{"formula": "InGaZnO4 in a low-density amorphous state at 5.53 g/cm³", "case": "Ga atom (neighbours O at 1.82, 1.82, 1.85 and 1.91 Å; nearest metal In at 2.99 Å; 2.52 Å from the defect) at interstitial H (charge +1; as a hydroxyl; nearest metals Zn at 2.4 Å, Ga at 2.5 Å, Ga at 2.5 Å, In at 2.6 Å and In at 3.0 Å)", "xc": "LAK on r2SCAN geometries", "remark": "such values missed their lab check; a learned potential made the glass; the sign means little, as η is near 1", "quadrupole coupling C_Q of ⁷¹Ga [MHz]": 19.5, "field-gradient asymmetry η": 0.89}
{"formula": "amorphous Ga2O3", "case": "Ga atom (bonded to 5 O; 2.54 Å from the defect) at interstitial H (charge -1; as a hydroxyl; nearest metals Ga at 2.4 Å, Ga at 2.4 Å, Ga at 2.5 Å, Ga at 2.8 Å and Ga at 3.2 Å)", "xc": "r2SCAN", "remark": "such values missed their lab check; a learned potential made the glass; metals trap two of the electrons, and in HSE06 such forms are almost never as stable as charge +1; includes a lasting rearrangement of the glass", "quadrupole coupling C_Q of ⁷¹Ga [MHz]": 14.0, "field-gradient asymmetry η": 0.47}
{"formula": "In-Ga-Zn oxide (amorphous, 1:3:2 metal atomic ratio)", "case": "Ga atom (with a share of the trapped electrons; neighbours O at 1.87, 1.88 and 1.90 Å; nearest metal Ga at 2.57 Å; 1.66 Å from the defect) at an O vacancy (charge 0; the missing O was bonded to 3 Ga; nearest metals Ga at 1.4 Å, Ga at 1.7 Å, Ga at 1.9 Å, Zn at 3.5 Å and Zn at 3.5 Å)", "xc": "HSE06 on r2SCAN geometries", "remark": "such values missed their lab check; a learned potential made the glass", "quadrupole coupling C_Q of ⁷¹Ga [MHz]": -13.9, "field-gradient asymmetry η": 0.69}